{"compound": "Sn_Al at the Σ3 (111)[1-10] STGB in CsCl-type RuAl", "system": "one solute atom per 0.62 nm²", "method": "RPBE", "remark": "not checked against measurements", "min E_seg vs. substitutional solute in bulk RuAl (E_seg < 0: segregation favored) [eV]": -0.29}
{"compound": "W on the Al site at the metastable RuAl(110)‖O-terminated α-quartz SiO2(0001) coincidence interface", "system": "substituting for Al 2.7 Å from the interface plane, one solute atom per 1.26 nm², matched at 10:6 surface cells, rotated by 0°, SiO2 strained by 1.1% and -1%", "method": "r²SCAN", "remark": "not checked against measurements; an idealized interface, with no sites tried inside the SiO2; the partner has distorted; the clean interface may be only metastable; may not be fully relaxed; the host has moments that may be an artifact; the interface was relaxed in a higher electronic state", "solute binding energy relative to a substitutional site in bulk RuAl, negative if bound [eV]": 1.00}
{"compound": "substitutional Si on Ru sites at the RuAl(110)/TiN(111) interface (N-terminated TiN)", "system": "substituting on the most open Ru site, one solute atom per 1.64 nm², matched at 13:21 surface cells, rotated by 11.3°, TiN strained by 1.7% and -1.2%", "method": "r²SCAN", "remark": "not checked against measurements; an idealized interface, with no sites tried inside the TiN", "solute binding energy relative to a substitutional site in bulk RuAl, negative if bound [eV]": -0.10}
{"compound": "Si occupying Ru sites at the coincidence-lattice interface of RuAl(110) against Ta-terminated TaN(0001) (WC structure)", "system": "one solute atom per 1.51 nm², matched at 6:10 surface cells, rotated by 24.7°, TaN strained by 1.6% and -0.5%", "method": "PBEsol", "remark": "not checked against measurements; an idealized interface, with no sites tried inside the TaN; a lower, rearranged form isn't counted", "min E_seg vs. substitutional solute in bulk RuAl (E_seg < 0: segregation favored) [eV]": -0.27}